Computed values

| compound | space group | method | mass per unit volume [g/cm^3] | decomposition energy (negative if stable) [meV/atom] | atomization energy per atom [eV/atom] | Fermi-level density of states [per eV per atom] |
|---|---|---|---|---|---|---|
| Co5As | P4/mmm | r2SCAN meta-GGA | 7.90 | 145 | 4.34 | 0.83 |